| compound | functional | remark | hopping activation energy on the upper side of the step, on the terrace [eV] | diffusion barrier for hopping along the lower step edge [eV] | step-edge crossing barrier for a downward hop, referenced to the adatom at the upper edge [eV] | ESB for a descending hop (descent transition state relative to terrace transition state) [eV] | step-down diffusion barrier via atomic exchange, relative to the upper-edge site [eV] | excess energy of the exchange-descent transition state over the terrace-diffusion transition state [eV] |
|---|---|---|---|---|---|---|---|---|
| stepped Cu(100) surface with a single Rh adatom at a close-packed step | RPBE | the same calculation in r2SCAN+rVV10 missed its lab check on barriers; the adatom is metastable, as it's lower once it enters or rearranges the surface | 0.864 | 0.430 | 1.371 | 0.486 | 0.470 | -0.415 |
| single Rh adatom at an Si-substituted B-type step of Rh(111), with every second edge atom replaced by Si | RPBE | the same calculation in r2SCAN+rVV10 missed its lab check on barriers; the added element's arrangement is assumed | 0.162 | 1.002 | 0.270 | -0.498 | 0.345 | -0.423 |
| isolated Ru adatom at the B-type step of Ru(0001), triangular microfacet, with every third step-edge site occupied by W | RPBE | the same calculation in r2SCAN+rVV10 missed its lab check on barriers; the added element's arrangement is assumed | 0.674 | 0.712 | 0.588 | -0.165 | 0.868 | 0.115 |